According to DD-PBE0 on HSE06 geometries, an interstitial osmium atom (Osᵢ) in diamond cubic silicon (space group Fd-3m, cubic) (charge -1, spin 1/2, about D2d symmetry, nucleus: Si with 4 Si at 2.35 to 2.36 Å, 4.48 Å from the atom with the most spin, mean of 4 alike) has a site spin magnetisation (Voronoi-cell integration) of 0.002 electrons.